Calculations on Be_Al at the Al core of the perfect 60° dislocation in AlAs (aluminum arsenide) (F-43m, no. 216) (Burgers vector 1/2⟨110⟩, line along ⟨110⟩, glide plane (111), core structure: glide set, with a 5/7 ring and a single period, one defect per 16.1 Å of line) with r²SCAN yield a nearest-neighbour distance of Be in the bulk, charge state -1 of 2.31 Å and a Löwdin partial charge of Be in the bulk for the -1 charge state of 1.38 e.